thermal ALD of TiSi2 on Si-terminated C54-TiSi2(111) from Ti(CH3)2Cp2, then SiHCl3, then H2, doses: 10 Pa for 2 s then 100 Pa for 10 s then 100 Pa for 10 s, with 5 s purges; a mean-field microkinetic model on rev-vdW-DF2 (worse than guessing on published processes) (remark: this model missed its lab check; the model has no sink for the precursor's carbon, so any that stays limits growth; saturation is unsure, as dense layers rebuild the surface; etching, with solid TiC favoured; that may be false, as this functional puts deposition too far uphill; the amount may depend on the film's assumed reach); net Si gain per ALD cycle at a substrate temperature of 200 °C: -0.75 atoms/nm²; net Ti gain per ALD cycle at a substrate temperature of 200 °C: -0.38 atoms/nm²
thermal AB-cycle ALD of WSi₂ (A = W(C₆H₆)₂, B = SiH₂I₂) on Si-terminated tetragonal WSi₂(112), doses: 10 Pa for 2 s then 100 Pa for 10 s, with 5 s purges; a mean-field microkinetic model on r²SCAN+rVV10//rev-vdW-DF2 (worse than guessing on published processes) (remark: this model missed its lab check; the model has no sink for the precursor's carbon, so any that stays limits growth; some by-products' volatility is assumed; saturation is unsure, as dense layers rebuild the surface; no growth of WSi2, with solid SiC favoured; that may be false, as this functional puts deposition too far uphill; not yet steady); net Si gain per ALD cycle at a substrate temperature of 300 °C: 0.00 atoms/nm²; net W gain per ALD cycle at a substrate temperature of 300 °C: 0.00 atoms/nm²
thermal ALD of TaSi₂ on Si-terminated TaSi₂(101̄2) using Ta(N(CH₃)₂)5 followed by SiH₃CH₃, doses: 10 Pa for 2 s then 100 Pa for 10 s, with 5 s purges; a mean-field microkinetic model on RPBE//rev-vdW-DF2 (worse than guessing on published processes) (remark: this model missed its lab check; the model has no sink for the precursor's carbon, so any that stays limits growth; saturation is unsure, as dense layers rebuild the surface; no growth of TaSi2, with solid SiC favoured; that may be false, as this functional puts deposition too far uphill); net Si gain per ALD cycle at a substrate temperature of 300 °C: 0.00 atoms/nm²; net Ta gain per ALD cycle at a substrate temperature of 300 °C: 0.00 atoms/nm²; net Si gain per ALD cycle at a substrate temperature of 400 °C: 0.00 atoms/nm²; net Ta gain per ALD cycle at a substrate temperature of 400 °C: 0.00 atoms/nm²